Calculated properties

Pt4Ag (space group R-3m, No. 166) by BEEF-vdW -> D(E) averaged from about 0.2 eV below to about 0.2 eV above EF 1.372 states/eV per atom
TaMo(100) slab (space group C2/m, No. 12), 11.9 Å film by PBEsol (remark: doubtful) -> D(E) averaged from about 0.2 eV below to about 0.2 eV above EF 0.751 states/eV per atom
LuCuAl(10-10) slab (space group P-62m, No. 189), 6.0 Å film by r²SCAN (remark: doubtful) -> D(E) averaged from about 0.2 eV below to about 0.2 eV above EF 0.871 states/eV per atom
Sc2ZrAl5(100) slab (space group I4/mmm, No. 139), 10.2 Å film by r2SCAN+D3(BJ)-ATM+SOC -> D(E) averaged from about 0.2 eV below to about 0.2 eV above EF 0.481 states/eV per atom
BaMg3 (space group P63/mmc), (0001) surface, 8.1 Å film by SCAN+rVV10 (remark: doubtful) -> D(E) averaged from about 0.2 eV below to about 0.2 eV above EF 1.079 states/eV per atom
MgAg2Cu (space group I4/mmm, No. 139) by r²SCAN -> D(E) averaged from about 0.2 eV below to about 0.2 eV above EF 0.277 states/eV per atom, average vF 12.95 10⁵ m/s
MgHfCuZn (space group F-43m), (110) surface, 9.0 Å film by HSE06 -> D(E) averaged from about 0.2 eV below to about 0.2 eV above EF 0.395 states/eV per atom
CoNiCu3, (11-20) slab, about 7 Å thick, with Ru for the outermost Co by BLYP -> D(E) averaged from about 0.2 eV below to about 0.2 eV above EF 0.801 states/eV per atom, spin polarization near the Fermi level -42.93 %, largest atomic spin magnetic moment 1.582 Bohr magnetons
CrMn2Ni(110) slab (space group P4/mmm, No. 123), 4.1 Å film by optB88-vdW (remark: doubtful) -> D(E) averaged from about 0.2 eV below to about 0.2 eV above EF 0.754 states/eV per atom, spin polarization near the Fermi level -32.54 %, largest atomic spin magnetic moment 2.978 Bohr magnetons
Ti2RuNi2Al5 (space group P4/mmm, No. 123) by HSE06 -> D(E) averaged from about 0.2 eV below to about 0.2 eV above EF 0.400 states/eV per atom
VIr2Zn (space group P4/mmm, No. 123) by OFR2 -> D(E) averaged from about 0.2 eV below to about 0.2 eV above EF 0.754 states/eV per atom, average vF 4.862 10⁵ m/s
AuSn2Sb(10-10) slab (space group R-3m, No. 166), 6.1 Å film by r²SCAN -> D(E) averaged from about 0.2 eV below to about 0.2 eV above EF 0.355 states/eV per atom
Ti4AuZn(110) slab (space group P4/mmm, No. 123), 6.4 Å film by HSE06 -> D(E) averaged from about 0.2 eV below to about 0.2 eV above EF 0.860 states/eV per atom
Mn2Co3Si (space group Cmmm), (010) surface, 11.9 Å film by HISS -> D(E) averaged from about 0.2 eV below to about 0.2 eV above EF 0.269 states/eV per atom, spin polarization near the Fermi level 13.95 %, largest atomic spin magnetic moment 4.107 Bohr magnetons
VCo2NiSi5(100) slab (space group Imm2, No. 44), 3.7 Å film by r²SCAN -> D(E) averaged from about 0.2 eV below to about 0.2 eV above EF 0.444 states/eV per atom
ZrTi2VN4 (space group R-3m, No. 166) by vdW-DF-cx -> D(E) averaged from about 0.2 eV below to about 0.2 eV above EF 0.474 states/eV per atom